wurtzite zinc oxide [P63mc, No. 186], C-on-O substitution, charge -1, spin 1/2, about C1 symmetry, nucleus: Zn with 1 C at 1.96 Å and 3 O at 1.98 to 2.03 Å, 1.96 Å from the atom with the most spin
functional: DD-PBE0 on HSE06 geometries
remark: the isotropic part lacks core polarization
isotropic hyperfine coupling constant of ⁶⁷Zn: 72.7 MHz
⁶⁷Zn anisotropic hyperfine constant b (A∥ = a + 2b): 7.59 MHz